DFT results

At the r2SCAN meta-GGA level, RbLuZnSe₃ in No. 63 (remark: no self-trapped carrier was found) shows a self-trapping energy for holes of 0.00 eV.
At the r2SCAN meta-GGA level, CaB₂C₆ in No. 38 (remark: no self-trapped carrier was found) shows a self-trapping energy for holes of 0.00 eV.
According to r2SCAN meta-GGA, Ga₂GeO₅ in No. 2 has a self-trapping energy for holes of 0.683 eV and a hole polaron level depth (ε_pol − E_VBM) of 1.87 eV.
According to r2SCAN meta-GGA, wurtzite-derived Mg₂PN₃ (remark: no self-trapped carrier was found) has a self-trapping energy for holes of 0.00 eV.
At the r2SCAN meta-GGA level, Ba₃W₂O₉ in No. 166 shows a self-trapping energy for holes of 0.77 eV, a hole polaron level depth (ε_pol − E_VBM) of 2.15 eV and a depth of the self-trapped hole level on O of 2.15 eV.
According to r2SCAN meta-GGA, gallium(II) sulfide in No. 58 (remark: no self-trapped carrier was found) has a self-trapping energy for holes of 0.00 eV.
According to r2SCAN+rVV10, Y3BiS6 in P21/m (remark: no self-trapped carrier was found) has a self-trapping energy for holes of 0.00 eV.
At the r2SCAN+rVV10 level, chalcopyrite magnesium silicon arsenide (remark: no self-trapped carrier was found) shows a self-trapping energy for holes of 0.00 eV.
According to r2SCAN+rVV10, C₆H₆ON₂S₂ in No. 14 has a self-trapping energy for holes of 0.324 eV and a hole polaron level depth (ε_pol − E_VBM) of 1.15 eV.
According to r2SCAN+rVV10, SrCa₂F₆ in No. 139 has a self-trapping energy for holes of 1.758 eV and a hole polaron level depth (ε_pol − E_VBM) of 4.50 eV.
At the r2SCAN meta-GGA level, CaGeN₂ in No. 122 (remark: no self-trapped carrier was found) shows a self-trapping energy for holes of 0.00 eV.
According to r2SCAN meta-GGA, GaAl₂P₃ in No. 9 (remark: no self-trapped carrier was found) has a self-trapping energy for holes of 0.00 eV.